crystal	space group	theory	G<sub>VRH</sub> [GPa]	Hill-averaged Young's modulus [GPa]	Voigt-Reuss-Hill Poisson ratio ν<sub>VRH</sub>	speed of sound (longitudinal, polycrystalline) [km/s]	S-wave velocity of the polycrystalline material [km/s]	elastic-constant Debye temperature T<sub>D</sub> [K]
VTi<sub>3</sub>C<sub>3</sub>N	R3m, rhombohedral	PET-MAD-S 1.6 (machine-learned potential)	167.9	411.8	0.226	9.534	5.671	875.9